At the transition-state theory on rev-vdW-DF2//r²SCAN+rVV10 level, the ligand transfer F* + AlF(CH3)2 → CH3* + AlF2(CH3), which hands CH3 to a top Si atom (originally bonded to 3 O and 1 F) on α-cristobalite SiO₂(101), θ(F) = 4.9 nm⁻² (1.63 nm² cell) (remark: r2SCAN+rVV10 missed its lab check on barriers; a higher saddle may lie on the way) shows a log10 of the rate per empty site in s⁻¹ for gas-phase reactant at 1 Torr crossing the barrier at 150 °C of -5.8, a log10 of the rate per empty site in s⁻¹ for gas-phase reactant at 1 Torr crossing the barrier at 250 °C of -4.8, a log10 of the rate per empty site in s⁻¹ for gas-phase reactant at 1 Torr crossing the barrier at 350 °C of -4.1, a log10(k/s⁻¹) from the adsorbed state at 150 °C of 1.0, a log10(k/s⁻¹) from the adsorbed state at 250 °C of 2.9 and a log10(k/s⁻¹) from the adsorbed state at 350 °C of 4.2.